Calculated properties

trigonal Y4AlGaN6 in P-3m1, #164, 1 + 1 superlattice
functional: PET-OMAD-S (machine-learned potential)
ΔH_f: -1.4 eV/atom

orthorhombic Co2Pt3Ni3 in Pmmm, #47
functional: revPBE
remark: doubtful: it includes the strain energy of another functional's geometry
ΔH_f: 0.0 eV/atom

trigonal AgAuNi2Pd2Sn2 in P3m1, #156, 1 + 1 superlattice
functional: LDA
remark: doubtful: it includes the strain energy of another functional's geometry
ΔH_f: 0.0 eV/atom

trigonal CdHgZn2Te4 in P3m1, #156, 2 + 2 superlattice
functional: GGA-PBE
remark: doubtful: it includes the strain energy of another functional's geometry
ΔH_f: -0.4 eV/atom

Cu2Sb-type manganese aluminum germanide in P4/nmm, #129
functional: BLYP
remark: doubtful: it includes the strain energy of another functional's geometry
ΔH_f: -0.1 eV/atom

monoclinic KLaHfTiO6 in Pm, #6, 1 + 1 superlattice
functional: r²SCAN
remark: doubtful: it includes the strain energy of another functional's geometry
ΔH_f: -3.4 eV/atom

GeSnO4 in P21/m
functional: GGA-PBE
remark: doubtful: it includes the strain energy of another functional's geometry
ΔH_f: -1.5 eV/atom

tetragonal VCo3 in I4/mmm, #139
functional: GGA-PBEsol
ΔH_f: -0.2 eV/atom